DFT results

According to optB88-vdW//rev-vdW-DF2, cubic NiH in Fm-3m (remark: not checked against measurements) has a harmonic enthalpy of formation at 298 K (from solid Ni and H2 gas at 1 bar) of -0.014 eV/atom.